{"formula": "MgCd2ZnSe4", "sg": "Pm", "xc": "r2SCAN", "lattice constant a [Å]": 6.911, "lattice constant b [Å]": 4.213, "lattice constant c [Å]": 7.320}
{"formula": "tetragonal BaPt2Al2", "sg": "P4/nmm, #129", "case": "(1 0 0) face, thickness t = 8.9 Å", "xc": "HSE06", "work function [eV]": 3.28}
{"formula": "trigonal Ta5W2CN6", "sg": "P3m1, #156", "case": "Nb replacing Ta (site 3 of 5), 6.67% Nb doping", "xc": "BEEF-vdW", "density of states within about 0.4 eV of the Fermi level [states/eV per atom]": 0.311}
{"formula": "monoclinic Li4Sr3Ge2N6", "sg": "C2/m, #12", "case": "C replacing N (5-fold site), substituted fraction x = 1/18", "xc": "PBEsol", "substitution energy [eV]": 3.18}
{"formula": "tetragonal Mg2Pd9Au", "sg": "P4/mmm, #123", "case": "neutral antisite Au on the Mg sublattice, 24-atom supercell", "xc": "PBEsol", "density of states within about 0.4 eV of the Fermi level [states/eV per atom]": 0.918}
{"formula": "orthorhombic La3Pd", "sg": "Cmcm, #63", "case": "neutral La monovacancy (15-fold site), 24-atom supercell", "xc": "PBEsol", "density of states within about 0.4 eV of the Fermi level [states/eV per atom]": 1.324}
{"formula": "MnPt3Al2", "sg": "P4/mmm", "case": "Co substituting for Pt (next to 8 Al and 4 Pt), 1 in 12", "xc": "r2SCAN", "substitution energy [eV]": 0.79}
{"formula": "tetragonal HfPd14Ag", "sg": "P4/mmm, #123", "xc": "vdW-DF-cx", "density of states within about 0.4 eV of the Fermi level [states/eV per atom]": 1.158}
{"formula": "CsBr (cesium bromide)", "case": "(10-10)-oriented slab, thickness ≈ 13 Å, K substituted for the outermost Cs", "xc": "r2SCAN", "ionization potential [eV]": 5.67}
{"formula": "rhombohedral Cs3PS3", "sg": "R3m, #160", "case": "neutral Cs monovacancy, supercell size: 28 atoms, reference: pure elements", "xc": "MACE-MPA-0 (machine-learned potential)", "defect formation energy [eV]": 1.33}
{"formula": "tetragonal CrPt6In", "sg": "P4/mmm, #123", "case": "neutral C in an interstitial position, 32-atom supercell", "xc": "TM", "density of states within about 0.4 eV of the Fermi level [states/eV per atom]": 0.796, "spin polarisation near the Fermi level [%]": 40.06, "largest spin moment on one atom [μB]": 2.630}
{"formula": "trigonal Sn2Ge3C", "sg": "P3m1, #156", "case": "(11-20) face, thickness t = 3.9 Å", "xc": "PBEsol", "electron affinity [eV]": 4.21}
{"formula": "tetragonal Ba2ZrS2Te2", "sg": "I4/mmm, #139", "xc": "PBEsol", "calculated band gap [eV]": 0.00}
{"formula": "CdO", "sg": "Fm-3m", "case": "(001) surface, 21.2 Å film", "xc": "SOGGA", "remark": "doubtful", "work function [eV]": 4.86}
{"formula": "monoclinic YAg4Al8", "sg": "C2/m, #12", "xc": "r2SCAN", "density of states within about 0.4 eV of the Fermi level [states/eV per atom]": 0.275}
{"formula": "CaMn2SnO6", "sg": "R3", "case": "Mg substituting for Mn (site 2 of 2), 1 in 8", "xc": "r²SCAN+rVV10", "substitution energy [eV]": -1.87}
{"formula": "orthorhombic Hg4ZnSe2Te3", "sg": "Imm2, #44", "xc": "PET-MAD-S 1.6 (machine-learned potential)", "bulk modulus [GPa]": 44}
{"formula": "3R-TaSe2", "sg": "R3m", "case": "In substituting for Ta, 25% In", "xc": "r²SCAN+D3(BJ)", "density of states within about 0.4 eV of the Fermi level [states/eV per atom]": 0.256}
{"formula": "MoPd2Si3", "sg": "Pmc21", "xc": "PET-OMAD-S (machine-learned potential)", "lowest optical phonon at the zone centre (negative if imaginary) [cm⁻¹]": 103.9}
{"formula": "BiInO3", "sg": "Pnma", "case": "(001) surface, 11.2 Å film", "xc": "vdW-DF3-opt2", "electron affinity [eV]": 3.03}
{"formula": "tetragonal Sr2NiH5", "sg": "I4mm, #107", "case": "(1 0 0) face, thickness t = 10.3 Å", "xc": "optB88-vdW", "work function [eV]": 1.88}
{"formula": "Sc2SnN", "sg": "P63/mmc", "case": "(11-20) surface, 4.9 Å film", "xc": "r²SCAN+SOC", "density of states within about 0.2 eV of the Fermi level [states/eV per atom]": 0.962}
{"formula": "UCuPO", "sg": "P4/nmm", "case": "(100) surface, 7.4 Å film", "xc": "LDA+U", "density of states within about 0.2 eV of the Fermi level [states/eV per atom]": 0.121, "spin polarisation near the Fermi level [%]": 57.88, "largest spin moment on one atom [μB]": 1.711}
{"formula": "orthorhombic Ag2SiS3", "sg": "Cmc21, #36", "xc": "PBEsol", "hole mass (harmonic mean over directions) [m_e]": 0.747, "shear modulus (Hill average) [GPa]": 17.54, "Young's modulus (Hill average) [GPa]": 48.25, "Poisson's ratio (Hill average)": 0.375, "longitudinal speed of sound in a polycrystal [km/s]": 4.377}